With Tersoff (force field), we obtain for wurtzite BeO [P63mc] (+2% uniaxial strain along [11-20]) a strain energy of 4.008 meV per atom and a uniaxial stress σ (positive in tension) of 8.624 GPa.